First-principles data

We ran DFT-r2SCAN on TiO₂ (P4₂/mnm) (rutile-type structure, in tension along [110], other stresses relaxed) (remark: on a k-mesh that may miss the band edges) and found that its theoretical energy gap Eg at tensile strain ε = 0% is 2.21 eV.
We ran HSE06 on r2SCAN geometries on an ordered alloy with N on 1 of 16 Si sites in Si (Fd-3m) (neutral Si15N cell of symmetry R3m, in tension along [111], other stresses relaxed) (remark: the cell distorts with no load, and only one orientation of that was followed; on a coarse k-mesh that may miss the band edges) and found that its HOMO–LUMO gap at the maximum r2SCAN stress (zero if the dopant introduces carriers) is 0.00 eV.
We ran HSE06 on r2SCAN geometries on an ordered substitutional alloy with B occupying 1/2 of the Al sites in AlN (P6₃mc) (wurtzite structure, neutral AlBN2 cell of symmetry Cm, B fills whole (0001) planes, in shear on (10-10) along [-12-10], other stresses relaxed) (remark: the cell distorts with no load, and only one orientation of that was followed; B has broken a bond, so the cell is no longer wurtzite; on a coarse k-mesh that may miss the band edges) and found that its HOMO–LUMO gap at the maximum r2SCAN stress (zero if the dopant introduces carriers) is 3.18 eV.
We ran HSE06 on r2SCAN geometries on ZnTe (F4̄3m) (in shear on (111) along [1-10], other stresses relaxed) (remark: on a coarse k-mesh that may miss the band edges) and found that its band gap at the r2SCAN maximum stress is 0.54 eV.
When BaZrO3 (Pm-3m) (cubic perovskite structure, in tension along [100], other stresses relaxed) is calculated with DFT-r2SCAN (remark: on a k-mesh that may miss the band edges), the theoretical energy gap Eg at tensile strain ε = 0% is 3.72 eV, the theoretical energy gap Eg at tensile strain ε = 1% is 3.68 eV and the theoretical energy gap Eg at tensile strain ε = 2.5% is 3.61 eV.
We ran DFT-r2SCAN on cleavage fracture on (100) planes in InP (F4̄3m) (cut between atomic planes 1.48 Å apart, with P outermost on one side and In on the other) (remark: on a k-mesh that may miss the band edges) and found that its theoretical energy gap Eg with the separation across the cleavage plane rigidly increased by 1.05 Å is 0.00 eV, its theoretical energy gap Eg with the separation across the cleavage plane rigidly increased by 1.4 Å is 0.00 eV, its theoretical energy gap Eg with the separation across the cleavage plane rigidly increased by 1.9 Å is 0.00 eV, its theoretical energy gap Eg with the separation across the cleavage plane rigidly increased by 2.6 Å is 0.00 eV and its theoretical energy gap Eg with the separation across the cleavage plane rigidly increased by 3.6 Å is 0.00 eV.
We ran r2SCAN+rVV10 on cleavage fracture on (101̄0) planes in HfS₂ (P3̄m1) (1T polytype, cut between atomic planes 1.05 Å apart, with S outermost on both sides) (remark: on a k-mesh that may miss the band edges) and found that its theoretical energy gap Eg with the separation across the cleavage plane rigidly increased by 0.15 Å is 1.30 eV, its theoretical energy gap Eg with the separation across the cleavage plane rigidly increased by 0.3 Å is 1.27 eV, its theoretical energy gap Eg with the separation across the cleavage plane rigidly increased by 0.45 Å is 1.25 eV, its theoretical energy gap Eg with the separation across the cleavage plane rigidly increased by 0.53 Å is 1.25 eV, its theoretical energy gap Eg with the separation across the cleavage plane rigidly increased by 0.6 Å is 1.25 eV and its theoretical energy gap Eg with the separation across the cleavage plane rigidly increased by 0.8 Å is 1.28 eV.
We ran HSE06 on r2SCAN geometries on SiO₂ (P4₁2₁2) (α-cristobalite structure, in shear on (010) along [100], other stresses relaxed) (remark: past the first instability in r2SCAN; on a coarse k-mesh that may miss the band edges) and found that its band gap at the r2SCAN maximum stress is 5.30 eV.
We ran HSE06 on r2SCAN geometries on ZnSe (F4̄3m) (in tension along [110], other stresses relaxed) (remark: on a coarse k-mesh that may miss the band edges) and found that its band gap at the r2SCAN maximum stress is 1.61 eV.
We ran DFT-r2SCAN on an ordered substitutional alloy with P occupying 1/16 of the Ge sites in Ge (Fd3̄m) (neutral Ge15P cell of symmetry F-43m, in shear on (111) along [11-2], other stresses relaxed) (remark: on a coarse k-mesh that may miss the band edges) and found that its HOMO–LUMO gap at the maximum r2SCAN stress (zero if the dopant introduces carriers) is 0.00 eV.
When ZnO (P6₃mc) (wurtzite structure, under a constant hydrostatic pressure of 4 GPa, in tension along [2-1-10], other stresses relaxed, stress and strain counted from the hydrostatic state) is calculated with DFT-r2SCAN (remark: on a coarse k-mesh that may miss the band edges), the band gap at the r2SCAN maximum stress is 1.36 eV.
We ran DFT-r2SCAN on cleavage fracture on (101̄0) planes in BN (P6₃mc) (wurtzite structure, cut between atomic planes 1.47 Å apart, with B and N outermost on both sides) (remark: on a k-mesh that may miss the band edges) and found that its theoretical energy gap Eg with the separation across the cleavage plane rigidly increased by 0.15 Å is 5.79 eV, its theoretical energy gap Eg with the separation across the cleavage plane rigidly increased by 0.3 Å is 5.66 eV, its theoretical energy gap Eg with the separation across the cleavage plane rigidly increased by 0.41 Å is 5.16 eV, its theoretical energy gap Eg with the separation across the cleavage plane rigidly increased by 0.45 Å is 4.94 eV, its theoretical energy gap Eg with the separation across the cleavage plane rigidly increased by 0.6 Å is 4.21 eV and its theoretical energy gap Eg with the separation across the cleavage plane rigidly increased by 0.8 Å is 3.52 eV.
When cleavage fracture on (0001) planes in ZnS (P6₃mc) (wurtzite structure, cut between atomic planes 2.34 Å apart, with Zn outermost on one side and S on the other) is calculated with DFT-r2SCAN (remark: may depend on the slab's thickness; on a k-mesh that may miss the band edges), the theoretical band gap at large rigid separation is 0.00 eV.
We ran DFT-r2SCAN on CdSe (F-43m) (in tension along [100], other stresses relaxed) (remark: on a k-mesh that may miss the band edges) and found that its theoretical energy gap Eg at tensile strain ε = 12.5% is 0.66 eV, its theoretical energy gap Eg at tensile strain ε = 15% is 0.55 eV, its theoretical energy gap Eg at tensile strain ε = 17.5% is 0.42 eV, its theoretical energy gap Eg at tensile strain ε = 20% is 0.27 eV, its theoretical energy gap Eg at tensile strain ε = 22.5% is 0.00 eV and its theoretical energy gap Eg at tensile strain ε = 25% is 0.00 eV.